With PET-MAD-S 1.6+D3(BJ) (machine-learned potential), we obtain for KLiAgVTe4 (I-4) a shear modulus (Hill average) of 8.77 GPa, a Young's modulus (Hill average) of 23.46 GPa, an elastic constant C11 of 45.36 GPa, an elastic constant C12 of 28.96 GPa, an elastic constant C13 of 18.10 GPa and an elastic constant C33 of 21.69 GPa.
With PET-MAD-S 1.6 (machine-learned potential), we obtain for FSeY (P-6m2) a shear modulus (Hill average) of 47.84 GPa, a Young's modulus (Hill average) of 122.6 GPa, an elastic constant C11 of 183.0 GPa, an elastic constant C12 of 94.24 GPa, an elastic constant C13 of 36.44 GPa and an elastic constant C33 of 157.2 GPa.
With SevenNet-0 (machine-learned potential), we obtain for RhSiY (P4/nmm) a shear modulus (Hill average) of 37.81 GPa, a Young's modulus (Hill average) of 100.3 GPa, an elastic constant C11 of 160.3 GPa, an elastic constant C12 of 93.53 GPa, an elastic constant C13 of 68.93 GPa and an elastic constant C33 of 112.4 GPa.
With GGA-PBEsol, we obtain for Cl<sub>4</sub>Na<sub>2</sub>O<sub>2</sub>Ru (I4/mmm) a shear modulus (Hill average) of 9.64 GPa, a Young's modulus (Hill average) of 24.68 GPa, an elastic constant C11 of 44.04 GPa, an elastic constant C12 of 14.70 GPa and an elastic constant C13 of 7.74 GPa.
With PET-OMat-S (machine-learned potential), we obtain for AsGa<sub>5</sub>N<sub>2</sub>P<sub>2</sub> (R3m) a shear modulus (Hill average) of 49.13 GPa, a Young's modulus (Hill average) of 123.7 GPa, an elastic constant C11 of 147.3 GPa, an elastic constant C12 of 49.59 GPa, an elastic constant C13 of 44.83 GPa and an elastic constant C33 of 200.4 GPa.
With EAM (force field), we obtain for Cu<sub>2</sub>MgPd<sub>3</sub> (P-3m1) (remark: doubtful: it relaxed to a cell whose proportions differ from the given one's by over 8%) a shear modulus (Hill average) of 31.22 GPa, a Young's modulus (Hill average) of 86.54 GPa, an elastic constant C11 of 188.9 GPa, an elastic constant C12 of 108.2 GPa, an elastic constant C13 of 83.48 GPa and an elastic constant C33 of 209.7 GPa.
Calculations on MgSn2Sb2 (Cmc21) with MACE-MPA-0 (machine-learned potential) yield a shear modulus (Hill average) of 8.95 GPa, a Young's modulus (Hill average) of 23.93 GPa, a Poisson's ratio (Hill average) of 0.337, a longitudinal speed of sound in a polycrystal of 2.503 km/s, a transverse speed of sound in a polycrystal of 1.242 km/s and an elastic Debye temperature of 135.2 K.
Calculations on BeBr<sub>5</sub>CsMg (P1) with PET-MAD-S 1.6 (machine-learned potential) yield a shear modulus (Hill average) of 4.50 GPa, a Young's modulus (Hill average) of 11.62 GPa, a Poisson's ratio (Hill average) of 0.292, a longitudinal speed of sound in a polycrystal of 2.082 km/s, a transverse speed of sound in a polycrystal of 1.128 km/s and an elastic Debye temperature of 116.6 K.